Simulation summary

Formula	Symmetry	Theory	Result
GaZn₂PdSr	Imm2	r2SCAN	mean Bader basin volume (Sr) 19.0 Å³; mean Bader basin volume (Pd) 23.4 Å³; mean Bader basin volume (Zn) 18.7 Å³; mean Bader basin volume (Ga) 20.5 Å³
Sn₃Au₄MgCa₂	P4̄m2	r2SCAN	mean Bader basin volume (Ca) 15.7 Å³; mean Bader basin volume (Mg) 7.0 Å³; mean Bader basin volume (Au) 30.6 Å³; mean Bader basin volume (Sn) 24.9 Å³
CsK2Yb(PO4)2	P-3m1	r2SCAN	bulk over shear modulus 1.74; longitudinal sound speed 5.04 km/s; transverse sound speed 2.87 km/s; mean sound speed 3.19 km/s; Debye temperature 381 K; minimum lattice thermal conductivity 0.96 W/(m K)
FeHf₂Ge	P2₁/m	r2SCAN	largest spin moment within a sphere 2.05 μB
Al₂Mg₄Y	Cmmm	r2SCAN	interband ε2 (0.5 eV) 49; interband ε2 (0.75 eV) 40; interband ε2 (1 eV) 37; interband ε2 (1.25 eV) 33; interband ε2 (1.5 eV) 34; interband ε2 (2 eV) 25
IrRuAlO₆	P3̄1c	r2SCAN	calculated band gap with spin-orbit coupling 0.00 eV
AuAgCu₄	F4̄3m	r2SCAN	field gradient Vzz (Cu) -3.33 ×10²¹ V/m²; field gradient's asymmetry (Cu) 0.00; quadrupole coupling size (Cu) 17.7 MHz; highest NQR line (Cu) 8.84 MHz; field gradient Vzz (Ag) 0.00 ×10²¹ V/m²; field gradient Vzz (Au) 0.00 ×10²¹ V/m²
Sn₃GaPt₄Ba₂	P4̄m2	r2SCAN	formation energy -0.8 eV/atom
GaAgLa	Imm2	r2SCAN	reflectance (450 nm) 53 %; reflectance (550 nm) 56 %; reflectance (633 nm) 58 %; reflectance (650 nm) 58 %
AuAsSe₄	P1̄	r2SCAN+rVV10	gap slope with pressure -159 meV/GPa; calculated gap slope with log volume 1.98 eV; calculated least direct gap slope with log volume 3.51 eV; hydrostatic bulk modulus 12.4 GPa
MnHoB₄	Pbam	r2SCAN	largest spin moment within a sphere without 4f moments 2.01 μB; mean spin splitting in the top 1 eV of filled states 0.045 eV; mean spin splitting in the bottom 1 eV of empty states 0.052 eV; largest spin polarisation of a current 23 %; best other order less best altermagnet 2.1 meV per magnetic atom
V₄MnCuO₁₂	C2	r2SCAN+U	electron mass (along b) 2.7 m_e; electron mass (at 2° from the normal to the bc plane) 7.0 m_e; electron mass (at 2° from c) 9.9 m_e
1:2 ordered perovskite Nb₂CoBa₃O₉	-	r2SCAN+U	bulk over shear modulus 1.90; longitudinal sound speed 6.23 km/s; transverse sound speed 3.46 km/s; mean sound speed 3.86 km/s; Debye temperature 479 K; minimum lattice thermal conductivity 1.3 W/(m K)
Ir₂RhHf₃	P4/mmm	r2SCAN	mean Bader basin volume (Hf) 12.7 Å³; mean Bader basin volume (Rh) 20.7 Å³; mean Bader basin volume (Ir) 22.6 Å³
FeYLa₂Ca	P4/mmm	r2SCAN	quadrupole coupling size (La) 37.2 MHz; highest NQR line (La) 7.12 MHz; field gradient Vzz (Y) -11.9 ×10²¹ V/m²; field gradient's asymmetry (Y) 0.00; field gradient Vzz (Fe) -2.55 ×10²¹ V/m²; field gradient's asymmetry (Fe) 0.00
BaTlO₂Br	Cmcm	r2SCAN	nearest neighbours (Tl–O) 1.98 Å; nearest neighbours (Ba–O) 2.85 Å; nearest neighbours (Tl–Br) 3.09 Å
Sr3Cu2TaO9	P-3m1	r2SCAN	shear modulus 83.9 GPa; Young's modulus 214 GPa; Poisson ratio 0.27; density 6.70 g/cm³; hydrostatic bulk modulus 158 GPa; universal anisotropy index 0.08
Ba2Pd3SnSb4	P-4m2	r2SCAN+rVV10	volume 26 Å³/atom
NiLaAs₂	P4/nmm	r2SCAN	plasma frequency 3.82 eV; rms Fermi velocity 3.57 ×10⁵ m/s; resistivity times mean free path 14.7 ×10⁻¹⁶ Ω m²; lowest plasma frequency 1.82 eV; highest plasma frequency 4.49 eV; resistivity times mean free path along best axis 10.9 ×10⁻¹⁶ Ω m²
RuCo₅	Amm2	r2SCAN	volume 11 Å³/atom
InPbSe₂Br	P2₁/m	r2SCAN+rVV10	electrons per atom (filled shells, Se 4p) 4.5; band centre from the valence band top (filled shells, Se 4p) -1.98 eV; electrons per atom (filled shells, Br 4p) 5.4; band centre from the valence band top (filled shells, Br 4p) -2.44 eV
BiSn₃Rh₄La₂	P4̄m2	r2SCAN	calculated band gap with spin-orbit coupling 0.00 eV
Pd₃BaTe₂	C2/m	r2SCAN	field gradient Vzz (Ba) -3.85 ×10²¹ V/m²; field gradient's asymmetry (Ba) 0.79; quadrupole coupling size (Ba) 22.0 MHz; highest NQR line (Ba) 12.1 MHz
AgBaAsSe₃	C2/m	r2SCAN+rVV10	electron effective mass 0.53 m_e